Simulation summary

## H_i near the Si3N4/Al0.25Ga0.75N interface, both polar faces of Al0.25Ga0.75N, defect bound to 1 N at q = +1 and to 1 Si at q = -1, located in amorphous Si3N4 5.7 Å from interface 2 with N-polar (000-1) Al0.25Ga0.75N
HSE06 results
remark: one site in one model; its rebonding leaves an atom further out short of a bond; the defect moves or rebonds away from this site; the H stays a proton, with its electrons on the stack's own atoms; its depth differs with its charge; this method missed its lab check
effective correlation energy U_eff at charge state 0: -3.78 eV

## near-interface V_Al in a pseudomorphic Al0.5Ga0.5N/GaN(0001) heterostructure, interface 2: N-polar GaN(000-1) in contact with Al0.5Ga0.5N, site 1.0 Å into Al0.5Ga0.5N with 4 N neighbours
HSE06 results
remark: one site in one model; the defect moves or rebonds away from this site; a broken-symmetry spin state; this method missed its lab check
effective correlation energy U_eff at charge state +1: -0.04 eV

## near-interface hydrogen interstitial in Al2O3/4H-SiC(0001), Al2O3/4H-SiC(000-1) C-face interface 2, 0.4 Å into the amorphous Al2O3, neighbours 1 C at q = +1 and 1 C at q = -1
HSE06 results
remark: one site in one model; includes a wider rearrangement of the stack; the H stays a proton, with its electrons on the stack's own atoms; this method missed its lab check
effective correlation energy U_eff at charge state 0: -3.85 eV

## interstitial hydrogen close to the interface of a-Al2O3 on 1L MoS2, 0.4 Å into monolayer MoS2 from interface 2, bonded to 1 O in charge state +1 and to 1 Al in charge state -1
r2SCAN+rVV10 results
remark: one site in one model; not converged with the cell's size; its depth differs with its charge; the same calculation in HSE06 missed its lab check
effective correlation energy U_eff at charge state 0: -3.03 eV

## Si on C's site near the interface of nitrided SiO2 on the polar faces of 4H-SiC, 3.1 Å into the 4H-SiC from interface 2, the C face, (000-1), of 4H-SiC against nitrided SiO2, at a site bonded to 4 Si
HSE06 results
remark: one site in one model; not converged with the cell's size; a broken-symmetry spin state; this method missed its lab check
effective correlation energy U_eff at charge state +1: 0.24 eV

## O-vacancy defect near the interface of an amorphous La2O3 film on amorphous SiO2, layer: amorphous SiO2, distance from interface 2: 4.6 Å, bonded atoms: 2 Si
TASK results
remark: one site in one model; includes a wider rearrangement of the stack; not converged with the cell's size; the same calculation in HSE06 missed its lab check
effective correlation energy U_eff at charge state 0: 5.28 eV

## H interstitial near the interface of pseudomorphic Al0.25Ga0.75As with GaAs(001), 2.8 Å into the Al0.25Ga0.75As from interface 1, bonded to 1 As + 1 Ga at charge +1, bonded to 1 Al at charge -1
HSE06 results
remark: one site in one model; its depth differs with its charge; this method missed its lab check
effective correlation energy U_eff at charge state 0: -1.10 eV

## O-site N near the a-HfO2/a-InGa3Zn2O8 interface, at a depth of 1.5 Å in amorphous InGa3Zn2O8 from interface 1, with 2 Ga and 1 Hf nearest neighbors
r2SCAN results
remark: one site in one model; includes a wider rearrangement of the stack; not converged with the cell's size; the same calculation in HSE06 missed its lab check
effective correlation energy U_eff at charge state 0: -1.16 eV

## substitutional nitrogen impurity (N_O) in amorphous In-Ga-Zn-O of composition In:Ga:Zn = 1:4:1, mean of the values at the individual sites
DD-PBE0 results
remark: a learned potential made the glass; not checked against measurements, and a related check on crystals missed; a single hole may be bound too weakly
effective two-electron correlation energy (U_eff): 0.04 eV

## V_Ga close to the interface of Al2O3 on the Ga-terminated (001) face of GaAs, 3.2 Å into the GaAs from interface 1, the upper cation-terminated (001) face of GaAs against Al2O3, site bonded to 4 As
r2SCAN results
remark: one site in one model; includes a wider rearrangement of the stack; not converged with the cell's size; the same calculation in HSE06 missed its lab check
effective correlation energy U_eff at charge state -1: 0.06 eV
effective correlation energy U_eff at charge state -2: -0.19 eV

## H_i near the SiO2/Al0.25Ga0.75N interface, both polar faces of Al0.25Ga0.75N, N-face (000-1) Al0.25Ga0.75N/SiO2 interface 2, 4.8 Å on the Al0.25Ga0.75N side, bonded to 1 N in charge state +1, to 3 Al in charge state -1
TASK results
remark: one site in one model; the same calculation in HSE06 missed its lab check
effective correlation energy U_eff at charge state 0: -2.34 eV

## an O vacancy near the interface of amorphous HfO2 on amorphous Al2O3, 5.5 Å into the amorphous HfO2 from interface 1, at a site bonded to 3 Hf
HSE06 results
remark: one site in one model; not converged with the cell's size; a lower structure may be missing; this method missed its lab check
effective correlation energy U_eff at charge state +1: -0.50 eV

## molecule of O2 occupying an interstice in an amorphous oxide of In and Zn in the atomic ratio 1:2, sites beside voids, averaged
DD-PBE0 results
remark: a learned potential made the glass; not checked against measurements, and a related check on crystals missed
effective two-electron correlation energy (U_eff): 0.52 eV

## O-vacancy defect near the interface of an amorphous Y2O3 film on amorphous SiO2, layer: amorphous SiO2, distance from interface 1: 3.0 Å, bonded atoms: 2 Si
HSE06 results
remark: one site in one model; a nearby site is lower; a lower state of another sort isn't counted; includes a wider rearrangement of the stack; not converged with the cell's size; this method missed its lab check
effective correlation energy U_eff at charge state +1: -2.64 eV

## O_i near the o-HfO2(100)/a-SiO2 interface, 0.1 Å into the orthorhombic HfO2 from interface 1, bonded to 1 Hf + 1 O at charge +1, bonded to 1 Hf + 1 Si at charge -2
HSE06 results
remark: one site in one model; this method missed its lab check
effective correlation energy U_eff at charge state 0: 1.06 eV
effective correlation energy U_eff at charge state -1: -1.27 eV

## N on O's site near the interface of amorphous Al2O3 on amorphous InGaZn4O7, 0.0 Å into the amorphous Al2O3 from interface 1, at a site bonded to 2 Al + 2 Zn
HISS results
remark: one site in one model; not converged with the cell's size; the same calculation in HSE06 missed its lab check
effective correlation energy U_eff at charge state 0: -0.07 eV

## W on Si's site near the interface of SiO2 on Si3N4, 1.2 Å into the amorphous SiO2 from interface 2, at a site bonded to 1 N + 3 O
TASK results
remark: one site in one model; includes a wider rearrangement of the stack; the same calculation in HSE06 missed its lab check
effective correlation energy U_eff at charge state 0: 2.11 eV

## Zr-site Al near the a-ZrO2/a-Al2O3 interface, layer: amorphous ZrO2, distance from interface 1: 4.7 Å, bonded atoms: 6 O
HISS results
remark: one site in one model; involves a charge at which the stack's own anions bond to each other; not converged with the cell's size; the same calculation in HSE06 missed its lab check
effective correlation energy U_eff at charge state 0: -0.69 eV

## interstitial H near the interface of SiO2 on GaN(1-100), 3.5 Å into the amorphous SiO2 from interface 2, bonded to 1 O at charge +1, bonded to 1 Si at charge -1
HISS results
remark: one site in one model; its depth differs with its charge; the same calculation in HSE06 missed its lab check
effective correlation energy U_eff at charge state 0: -3.15 eV

## Si-site Ga near the a-SiO2/a-InGaZnO4 interface, layer: amorphous SiO2, distance from interface 2: 1.8 Å, bonded atoms: 4 O
HSE06 results
remark: one site in one model; involves a charge at which the stack's own anions bond to each other; not converged with the cell's size; this method missed its lab check
effective correlation energy U_eff at charge state 0: -0.11 eV

## interstitial H near the interface of Al2O3 on cation-terminated In0.5Ga0.5As(001), 0.1 Å into the amorphous Al2O3 from interface 1, the upper cation-terminated (001) face of In0.5Ga0.5As against Al2O3, bonded to 1 O at charge +1, bonded to 1 O at charge -1
HSE06 results
remark: one site in one model; the H stays a proton, with its electrons on the stack's own atoms; its depth differs with its charge; this method missed its lab check
effective correlation energy U_eff at charge state 0: -0.50 eV

## O vacancy defect near the Si(001)–nitrided SiO2 interface, layer: amorphous SiO2, distance from interface 1: 1.1 Å, bonded atoms: 2 Si
r2SCAN results
remark: one site in one model; the same calculation in HSE06 missed its lab check
effective correlation energy U_eff at charge state +1: -2.01 eV

## Hf substituting for Si near the interface of orthorhombic-phase Hf0.5Zr0.5O2(100) on amorphous SiO2, layer: amorphous SiO2, distance from interface 2: 1.2 Å, bonded atoms: 4 O
HSE06 results
remark: one site in one model; its rebonding leaves an atom further out short of a bond; involves a charge at which the stack's own anions bond to each other; this method missed its lab check
effective correlation energy U_eff at charge state +1: -0.60 eV

## O_i near the a-Al2O3/a-SiO2 interface, 0.1 Å from interface 2 in a-SiO2, coordinated by 1 Al and 1 O in the +1 charge state and by 3 Al in the -2 charge state
TASK results
remark: one site in one model; the same calculation in HSE06 missed its lab check
effective correlation energy U_eff at charge state -1: -0.18 eV